Computed values

I6SbYb (space group #5) by r2SCAN+rVV10 -> E_form -0.89 eV/atom
Ba8SbSn2 (space group #12) by r²SCAN (remark: metallic, and in good metals electrons carry most of the heat) -> ratio of bulk modulus to shear modulus 1.68, speed of sound (longitudinal) 2.54 km/s, transverse acoustic velocity 1.47 km/s, average sound velocity 1.63 km/s, characteristic Debye temperature Θ 134 K, minimum phonon thermal conductivity 0.23 W/(m·K)
TiRuO4 (space group Cmmm) by r²SCAN -> K0 252 GPa
Al5Co4Ta (space group #123) by r²SCAN -> magnitude of ms(Co) with SOC 0.60 Bohr magnetons
Ge2Mg2Rh (space group #12) by r²SCAN -> E_form -0.43 eV/atom
C4H4ILiO5 (space group #14) by r2SCAN+rVV10 -> conduction-band mass along the layers 3.4 m_e, DOS effective mass md* of the conduction band 4.8 m_e, conduction-band effective DOS at room temperature 2.6e+20 per cm³, energy distance from the lowest conduction band to the next 0.00 eV, mh 3.2 m_e, hole eff. mass (in-plane) 8.0 m_e
PtTe5Y6 (space group #12) by r2SCAN+rVV10 (remark: metallic, and in good metals electrons carry most of the heat) -> ratio of bulk modulus to shear modulus 1.51, speed of sound (longitudinal) 3.92 km/s, transverse acoustic velocity 2.33 km/s, average sound velocity 2.58 km/s, characteristic Debye temperature Θ 250 K, minimum phonon thermal conductivity 0.51 W/(m·K)
NH4I (space group P4/nmm) by r2SCAN+rVV10 -> average partial charge on nitrogen by Bader partitioning -1.16 e, average partial charge on hydrogen by Bader partitioning 0.47 e, average partial charge on iodine by Bader partitioning -0.73 e